First-principles data

With GGA-PBEsol, we obtain for AlGaIn2Sb4 [P3m1] a ρ of 5.316 g/cc, a nearest-neighbor distance averaged over all atoms of 2.718 Å, a unit cell dimension a of 4.465 Å, a c lattice constant of 14.72 Å and an avg. NN distance at the Sb site (4 neighbors) of 2.744 Å.
With WC, we obtain for cadmium silicon phosphide (CdSiP2) [I-42d] (under uniaxial strain of -2.4% in the [110] direction) a CBM effective mass of 0.33 m_e.
With TASK, we obtain for MnFe3Pd [I4mm] a density of states within about 0.2 eV of the Fermi energy of 0.466 states/eV per atom, a spin polarization P close to the Fermi level of -49.93 % and a largest on-site spin moment of 3.764 μB.
Calculations on Na2SSe3Ta2 [P3m1] (biaxial ε∥ = -2%, (0001) plane) with HSE yield a V/N of 19 Å³/atom.